Simulation summary

| compound | system | theory | remark | mean polar displacement of Zr along a [Å] | mean polar displacement of Zr along b [Å] | mean polar displacement of Zr along c [Å] |
|---|---|---|---|---|---|---|
| perovskite SrZrO3 with 1 substitutional Y_Zr and 1 interstitial H in 8 formula units | lowest arrangement found, stress-free, space group P1, pseudocubic axes a ≤ b ≤ c | DFT-PBEsol | not checked against measurements; includes local shifts around the defects | 0.017 | 0.010 | 0.004 |